1. Au$_{2}$Ag$_{7}$ in P$\bar{6}$2m: vdW-DF2 density of states N(E) averaged over approximately E$_{F}$ ± 0.4 eV 0.268 states/eV per atom
2. ordered Sr$_{0.25}$Ca$_{0.75}$Ag in Pmm2, substitutional Pb on the Ag site (Pb$_{Ag}$) (next to 2 Ag, 6 Ca and 1 Sr), 1 in every 16 substituted: BEEF-vdW density of states N(E) averaged over approximately E$_{F}$ ± 0.4 eV 0.570 states/eV per atom
3. BaLaMn2S5 in P4/mmm, P substituting for S (site 2 of 2), 1 in 20: DFT-PBEsol (remark: not the ground state) density of states N(E) averaged over approximately E$_{F}$ ± 0.4 eV 0.373 states/eV per atom, spin polarization around the Fermi energy -3.60 %, total spin moment per cell 32.9 μB, largest local magnetic moment (spin contribution) 3.622 μB
4. ScHf3Zn8 in P3m1, neutral Zn vacancy (site 2 of 4), 36-atom cell: SOGGA density of states N(E) averaged over approximately E$_{F}$ ± 0.4 eV 0.897 states/eV per atom
5. MgZn2-type GdOs$_{2}$, neutral Gd monovacancy (V$_{Gd}$), periodic cell with 36 atoms: DFT-PBEsol density of states N(E) averaged over approximately E$_{F}$ ± 0.4 eV 0.963 states/eV per atom, spin polarization around the Fermi energy -0.37 %, total spin moment per cell 75.39 μB, largest local magnetic moment (spin contribution) 6.996 μB
6. CuO in P42/mmc: MGGAC density of states N(E) averaged over approximately E$_{F}$ ± 0.4 eV 0.567 states/eV per atom
7. Cu$_{3}$Sn in P6$_{3}$/mmc, substitutional Ni on the Sn site (Ni$_{Sn}$), 1 in every 6 substituted: DFT-HSE06 density of states N(E) averaged over approximately E$_{F}$ ± 0.4 eV 0.248 states/eV per atom
8. SrAg2Al3 in P6/mmm: OFR2 density of states N(E) averaged over approximately E$_{F}$ ± 0.4 eV 0.284 states/eV per atom